Computed values

We ran GGA-PBEsol on the band of the Mo-O stretch of O bonded to Mo (mixed with the Si-O stretch of O bonded to Mo and Si; the higher in wavenumber of 2 such; one mode per cell) at the reacting site after the step O-MoOCl3* + H → O-MoOCl2* + HCl (earlier: MoOCl4 binds at O-H and loses Cl as HCl) on Q³ α-cristobalite SiO2(101) surface (4.9 SiOH nm⁻²) (supercell cross-section 1.6 nm²) (remark: the product may have lower forms) and found that its mean length of the stretching bonds is 1.665 Å. We ran RPBE//r2SCAN+rVV10 on the etch reaction HfF4(s) + 2 iPrOH(g) → HfF2(OiPr)2(g) + 2 HF(g) of HfF4(s) [C2/c] (remark: only r2SCAN+rVV10 has a lab check's verdict) and found that its overall reaction energy per atom removed is 1.42 eV.